Crystal	Space group	Theory	Volume [Å³/atom]
Zr4Co2FeNiIn2	Amm2	DFT (PBEsol)	16.5